Hf2CSn MAX phase, nitrogen on the carbon site, substituted fraction x = 1/8; LDA (remark: doubtful); density of states within about 0.4 eV of the Fermi energy 0.315 states/eV per atom
NbC [Immm]; GGA-PBE; density of states within about 0.4 eV of the Fermi energy 0.370 states/eV per atom; ħω_p (directional average) 7.439 eV; ρ × λ (directional average) 7.187 10⁻¹⁶ Ω m²
GeSiCSn [P3m1], under -3% of biaxial strain in the (0001) plane (on the ordered crystal's own axes); GGA-PBE; density of states within about 0.4 eV of the Fermi energy 0.116 states/eV per atom
NbNiSi [F-43m], tantalum on the niobium site, substituted fraction x = 1/8; r²SCAN (remark: doubtful); density of states within about 0.4 eV of the Fermi energy 0.761 states/eV per atom
ordered Sn0.375Si0.125Ge0.5 [P3m1], neutral missing tin atom (site 1 of 3), 32-atom simulation cell; LDA; density of states within about 0.4 eV of the Fermi energy 0.240 states/eV per atom
L12 Ag3Au [Pm-3m]; LDA; density of states within about 0.4 eV of the Fermi energy 0.262 states/eV per atom; arithmetic mean of the Voigt and Reuss shear moduli 38.70 GPa; isotropic Young's modulus in the Voigt–Reuss–Hill (VRH) scheme 107.0 GPa; alloy formation energy referenced to the Fm-3m phases of silver and gold -46.65 meV per atom
LaAl2Ge2 [P-3m1], under -1.5% of biaxial strain in the (0001) plane; GGA-PBEsol; density of states within about 0.4 eV of the Fermi energy 0.358 states/eV per atom
YPtCu4 [F-43m], Ag substituting for Cu, 1 in 16; LDA; density of states within about 0.4 eV of the Fermi energy 0.481 states/eV per atom